1. Cl–Si bond cleavage in adsorbed SiCl on Mo(321), leaving Cl* and Si*: r2SCAN+rVV10//rev-vdW-DF2 (remark: not checked against measurements) reaction energy relative to isolated adsorbed species, without coadsorbate interactions -1.53 eV
2. a-SiO2 slab carrying 1.4 free OH per nm² of surface, etch step (*O)SiF3 + HF(g) + H2O(g) → *OH + H2O(g) + SiF4(g) (HF breaking the last Si-O back bond, with H2O as the proton's relay; once the site has reacted with 2 HF), at the Si that starts bonded to F at 1.56, F at 1.57, F at 1.58 and O at 1.59 Å, whose 1.59 Å bond breaks, 1.45 nm² cell: HSE06-D3(BJ)//r2SCAN+rVV10 with a ωB97M-V cluster correction (remark: not checked against measurements; one patch of a glass that a learned potential made; one site of one small amorphous model; the surface is metastable, as it has a lower form) reaction energy ΔE_r (free reactants → free products) 0.00 eV, energy change on forming the adsorbed products from the separated reactants -1.00 eV, desorption energy E_des of both gas-phase products 1.01 eV